Simulation summary

| Formula | Symmetry | Method | Mean Te–neighbor distance (3 nearest neighbors) [angstrom] | Mean S–neighbor distance (3 nearest neighbors) [angstrom] |
|---|---|---|---|---|
| S$_{5}$Sn$_{4}$Te | Cm | rVV10 | 2.945 | 2.734 |